DFT results

Compound; Symmetry; System; Functional; Remark; Valence band maximum below the vacuum level [eV]
Mg2SeI2; -; Te replacing Se in a sheet, substituted fraction x = 1/7; r2SCAN+rVV10; -; 6.46
InSbSSe2; P3m1; isolated sheet, layer count 2; HSEsol; doubtful; 5.07